Calculated properties

According to r2SCAN+rVV10, polar orthorhombic (Pca21) ZrO2 with Sr on 6.25% of the cation sites and compensating vacancies on 3.12% of the O sites ((001) film at +2% biaxial strain, one quasi-random Zr30Sr2O62 cell) has a mean qB(Sr) of 1.60 e, a mean qB(Zr) of 2.68 e and a mean qB(O) of -1.35 e.